Compound & Symmetry & Case & Theory & Remark & Result \\
\hline
Ti$_5$MoN$_6$ & No. 123 & - & PET-OMat-S (machine-learned potential) & - & volume per atom 9.7 Å^3/atom \\
TaWNi & Ima2 & - & DFT (r2SCAN) & - & electronic density of states near the Fermi level (within about 0.4 eV) 0.767 states/eV per atom; frequency of the highest optical mode at Γ in the computed cell 357.0 cm-1; alloy formation enthalpy from the I4/mcm parent compounds W$_2$Ni and Ta$_2$Ni -19.98 meV per atom \\
InLaSe$_3$ & No. 11 & fixed YInSe$_3$ cell & WC & - & computed energy gap 1.53 eV \\
LiLaPtSn & F-43m & - & DFT (r2SCAN) & - & formation energy from the elements -0.92 eV/atom \\
PtMg$_2$BaSi & No. 107 & - & r2SCAN+rVV10 & - & volume per atom 23.1 Å^3/atom \\
Al$_2$Ag$_2$Se$_3$Te & No. 5 & -1% biaxial strain parallel to (001) & DFT (r2SCAN) & without LO-TO splitting & highest optical phonon frequency at Γ 358 cm-1 \\
MoZnO$_4$ & No. 14 & - & DFT (r2SCAN) & - & n$_{avg}$ (long-wavelength limit, mean over directions) 1.521 \\
GaPTe$_2$Se$_2$ & No. 1 & - & DFT-PBEsol & - & formation energy from the elements -0.12 eV/atom \\